Computed values

| Formula | Symmetry | Functional | Remark | E_form [eV atom⁻¹] |
|---|---|---|---|---|
| RhCo4 | R-3m, no. 166 | DFT (PBEsol) | - | 0.08 |
| ZrNbCO | P4/mmm, no. 123 | r2SCAN meta-GGA | - | -1.57 |
| ordered Ba2Sb0.5P0.5 | P4/mmm, no. 123 | r2SCAN+SOC | - | -1.04 |
| LaSF | P-6m2, no. 187 | RPA@r2SCAN | - | -3.31 |
| LiNbCu4 | F-43m, no. 216 | PET-OMat-S (machine-learned potential) | - | 0.12 |
| ScZrBi | P4/nmm, no. 129 | HSE06 hybrid DFT | - | -0.61 |
| K2NaI3 | Immm | PET-OMat-S (machine-learned potential) | - | -1.51 |
| BeHg2S3 | Imm2, no. 44 | r2SCAN meta-GGA | - | -0.52 |
| PtZr2S3Se3 | P3m1, no. 156 | DFT-LDA | doubtful: it includes the strain energy of another functional's geometry | -1.16 |
| CdGeTeO6 | P312, no. 149 | BEEF-vdW | - | -1.31 |
| NbW3Ti2C3 | P3m1, no. 156 | HSE06 hybrid DFT | doubtful: it includes the strain energy of another functional's geometry | -0.46 |
| ordered SnTe0.5S1.5 | R-3m, no. 166 | r2SCAN+SOC | - | -0.39 |